We ran r2SCAN on tetragonal Os2Be2Al (P4/mbm, tetragonal) and found that its ΔHf is -0.4 eV atom⁻¹.

When orthorhombic BiOS(1 0 1) surface (Cmce, orthorhombic) is calculated with r2SCAN+rVV10, the γ_surf is 0.5 J/m².